Computed values

r2SCAN+rVV10 predicts that a surface Ta atom (bonded to 5 N, and to C of the adsorbate; 0.6 Å below the adsorbate-free surface's top heavy atom) beside intact adsorbed Pt(MeCp)Me3 on bare cubic TaN(100), distorted (coverage 0.65 per nm²) (remark: the thin slab distorts; the surface is metastable, as it has a lower form; partly dissociated, with a bond stretched by over 18%) has a shortest Ta–N bond length of 2.17 Å, a largest bonded Ta–N distance of 2.29 Å and a substrate–adsorbate bond distance d(Ta–C) of 2.32 Å.